First-principles data

compound; symmetry; case; method; remark; result
LaAu; Pnma, no. 62; relaxed using the r2SCAN functional, b the shortest axis and a the longest; LAK; -; "product ρλ of resistivity and mean free path (constant mean free path, along a) 23.6 ×10⁻¹⁶ Ω m²; product ρλ of resistivity and mean free path (constant mean free path, along b) 28.3 ×10⁻¹⁶ Ω m²; product ρλ of resistivity and mean free path (constant mean free path, along c) 21.5 ×10⁻¹⁶ Ω m²; product ρλ of resistivity and mean free path (constant mean free path, from the conductivity's mean over directions) 24.1 ×10⁻¹⁶ Ω m²"
LuRu; Pm-3m, no. 221; -; TASK; not checked against measurements; product ρλ of resistivity and mean free path (constant mean free path) 7.04 ×10⁻¹⁶ Ω m²
K2SrIn7; Cmcm, no. 63; r2SCAN-relaxed structure, a < b < c; DFT-HSE06; -; "product ρλ of resistivity and mean free path (constant mean free path, along a) 33.9 ×10⁻¹⁶ Ω m²; product ρλ of resistivity and mean free path (constant mean free path, along b) 47.8 ×10⁻¹⁶ Ω m²; product ρλ of resistivity and mean free path (constant mean free path, along c) 51.5 ×10⁻¹⁶ Ω m²; product ρλ of resistivity and mean free path (constant mean free path, from the conductivity's mean over directions) 43.0 ×10⁻¹⁶ Ω m²"
NbPt3; Pmmn; r2SCAN structure, axes a < c < b; DFT-HSE06; -; "product ρλ of resistivity and mean free path (constant mean free path, along a) 13.2 ×10⁻¹⁶ Ω m²; product ρλ of resistivity and mean free path (constant mean free path, along b) 12.5 ×10⁻¹⁶ Ω m²; product ρλ of resistivity and mean free path (constant mean free path, along c) 31.6 ×10⁻¹⁶ Ω m²; product ρλ of resistivity and mean free path (constant mean free path, from the conductivity's mean over directions) 16.0 ×10⁻¹⁶ Ω m²"
epsilon-dititanium nitride; -; -; RPBE; not checked against measurements; "product ρλ of resistivity and mean free path (constant mean free path, along a) 20.2 ×10⁻¹⁶ Ω m²; product ρλ of resistivity and mean free path (constant mean free path, along c) 7.67 ×10⁻¹⁶ Ω m²; product ρλ of resistivity and mean free path (constant mean free path, averaged over directions) 13.1 ×10⁻¹⁶ Ω m²"
Sc5Rh2In4; Pbam, no. 55; structure optimized with r2SCAN, axes chosen so that b > a > c; DFT-HSE06; -; "product ρλ of resistivity and mean free path (constant mean free path, along a) 31.1 ×10⁻¹⁶ Ω m²; product ρλ of resistivity and mean free path (constant mean free path, along b) 33.0 ×10⁻¹⁶ Ω m²; product ρλ of resistivity and mean free path (constant mean free path, along c) 13.9 ×10⁻¹⁶ Ω m²; product ρλ of resistivity and mean free path (constant mean free path, from the conductivity's mean over directions) 22.3 ×10⁻¹⁶ Ω m²"
MoSi2-type Zr2Pd; I4/mmm, no. 139; r²SCAN geometry; DFT-r2SCAN; -; "product ρλ of resistivity and mean free path (constant mean free path, along a) 12.2 ×10⁻¹⁶ Ω m²; product ρλ of resistivity and mean free path (constant mean free path, along c) 13.9 ×10⁻¹⁶ Ω m²; product ρλ of resistivity and mean free path (constant mean free path, from the conductivity's mean over directions) 12.7 ×10⁻¹⁶ Ω m²"
CsCl-type PdAl; -; -; r2SCAN with spin–orbit coupling; not checked against measurements; product ρλ of resistivity and mean free path (constant mean free path) 8.15 ×10⁻¹⁶ Ω m²